PBEsol on HSE06 geometries run on 4H-SiC [P63mc], Fe on Si's site, 4H polytype, charge -2, spin 2, on the hexagonal site of Si, about Cs symmetry (remark: sensitive to the k-mesh) finished: total spin population on the C atoms = 0.61 electrons, total spin population on the Fe atoms = 3.10 electrons, total spin population on the Si atoms = 0.28 electrons
DD-PBE0 on HSE06 geometries run on quartz (silicon dioxide) [P3₂21, No. 154], copper–carbon defect pair (Cuᵢ–C_O), q = +1, S = 1, approximate C1 symmetry (remark: the ground state is unsure) finished: total spin population on the C atoms = 1.11 electrons, total spin population on the Cu atoms = 0.61 electrons, total spin population on the O atoms = 0.22 electrons, total spin population on the Si atoms = 0.06 electrons